DFT results

| crystal | case | method | remark | energy of reaction for ligand uptake [eV] |
|---|---|---|---|---|
| fluorinated m-ZrO2(-111) with 18.0 F/nm² | reaction Zr(CH3COO)* + F* + CH3COOH(g) → Zr(CH3COO)2* + HF(g) at a top Zr atom (originally bonded to 6 F; already out on the surface, 6.4 Å from its lattice site), reconstructed surface, 1.33 nm² cell | rev-vdW-DF2//r2SCAN+rVV10 | not checked against measurements; the surface has many rebuilt forms, and lower ones may exist; the surface is metastable, as it has a lower form | -0.24 |
| clean rutile GeO2(110) surface | reaction Ge(acac)* + Hacac(g) → Ge(acac)2* + H* (on O) at a top Ge atom (originally bonded to 5 O), A = 1.43 nm² per surface cell | RPBE//r2SCAN+rVV10 | not checked against measurements; a state may be metastable; sensitive to the slab's thickness | 1.18 |
| HfF4(100) facet | reaction Hf(tfac)2* + F* + Htfac(g) → Hf(tfac)3* + HF(g) (tfac = trifluoroacetylacetonate) at a top Hf atom (originally bonded to 6 F), A = 1.52 nm² per surface cell | RPBE//r2SCAN+rVV10 | not checked against measurements; a state may be metastable; crowded by its periodic images | 2.23 |
| amorphous HfOF2 | reaction Hf(HCOO)* + F* + HCOOH(g) → Hf(HCOO)2* + HF(g) at a top Hf atom (originally bonded to 6 F), 1.39 nm² cell | ωB97M-V//r2SCAN+rVV10 | not checked against measurements; a state may be metastable; one site of one small amorphous model | -0.49 |
| (100) ScF3 at the fivefold site | reaction Sc* + F* + H2O(g) → Sc(OH)* + HF(g) at a top Sc atom (originally bonded to 5 F), A = 1.62 nm² per surface cell | RPBE//r2SCAN+rVV10 | not checked against measurements; includes a rearrangement of the surface | 0.65 |
| GaF3(01-12) slab with one more GaF3 unit | reaction Ga* + F* + SiBr4(g) → GaBr* + SiFBr3(g) at the added Ga atom (originally bonded to 6 F), A = 2.01 nm² per surface cell | RPBE//r2SCAN+rVV10 | not checked against measurements | -0.93 |
| α-AlF3(01-12) with an added AlF3 monomer | reaction Al(OH)2* + F* + H2O(g) → Al(OH)3* + HF(g) at the added Al atom (originally bonded to 5 F), A = 1.92 nm² per surface cell | rev-vdW-DF2//r2SCAN+rVV10 | not checked against measurements; a state is an ion pair, not a neutral adsorbed molecule | 0.01 |
| MgF2(110) facet | reaction Mg(OCH3)* + F* + CH3OH(g) → Mg(OCH3)2* + HF(g) at a top Mg atom (originally bonded to 5 F), A = 1.58 nm² per surface cell | r2SCAN+rVV10 | not checked against measurements; a state may be metastable | 0.70 |
| a-ZrF4 | reaction Zr(OCH3)2* + F* + Si(CH3)3(OCH3)(g) → Zr(OCH3)3* + SiF(CH3)3(g) at a top Zr atom (originally bonded to 6 F), A = 1.39 nm² per surface cell | r2SCAN+rVV10 | not checked against measurements; a state may be metastable; one site of one small amorphous model | -0.25 |
| NiF2(110) facet | reaction Ni(PMe3)* + PMe3(g) → Ni(PMe3)2* at a top Ni atom (originally bonded to 5 F), A = 1.20 nm² per surface cell | RPBE//r2SCAN+rVV10 | not checked against measurements | 0.51 |
| fluorine-terminated rutile SnO2(110) at 9.3 F nm⁻² | reaction Sn(NH3)* + NH3(g) → Sn(NH3)2* at a top Sn atom (originally bonded to 5 O and 1 F), A = 1.29 nm² per surface cell | r2SCAN+rVV10 | not checked against measurements; a state may be metastable; sensitive to the slab's thickness | 0.46 |
| NiCl2(10-14) slab with one more NiCl2 unit | reaction Ni(THF)* + THF(g) → Ni(THF)2* at the added Ni atom (originally bonded to 4 Cl), A = 1.44 nm² per surface cell | r2SCAN+rVV10 | not checked against measurements | -1.21 |
| GaN (0001) slab carrying 0.75 Cl per top Ga | reaction Ga(CH3COO)* + Cl* + CH3COOH(g) → Ga(CH3COO)2* + HCl(g) at a top Ga atom (originally bonded to 3 N and 2 Cl), A = 1.05 nm² per surface cell | RPBE//r2SCAN+rVV10 | not checked against measurements; a state may be metastable; the polar slab has an unscreened field | 2.53 |
| F/NH-terminated β-Si3N4(0001) (6.0 F/nm², 6.0 NH/nm²) | reaction Si* + F* + Hacnac(g) → Si(acnac)* + HF(g) (acnac = 4-iminopent-2-en-2-olate) at a top Si atom (originally bonded to 3 N and 1 F), A = 1.50 nm² per surface cell | rev-vdW-DF2//r2SCAN+rVV10 | not checked against measurements | 0.70 |
| AlN (0001) slab carrying 0.75 F per top Al | reaction Al(OCH3)* + F* + CH3OH(g) → Al(OCH3)2* + HF(g) at a top Al atom (originally bonded to 3 N and 3 F), A = 1.33 nm² per surface cell | rev-vdW-DF2//r2SCAN+rVV10 | not checked against measurements; a state may be metastable; the polar slab has an unscreened field | -0.08 |
| fluorinated α-Al2O3 (0001) surface with an F coverage of 15.3 nm⁻² | reaction Al(OiPr)2* + F* + iPrOH(g) → Al(OiPr)3* + HF(g) at a top Al atom (originally bonded to 3 O and 3 F), A = 1.37 nm² per surface cell | ωB97M-V//r2SCAN+rVV10 | not checked against measurements; a state may be metastable | 1.41 |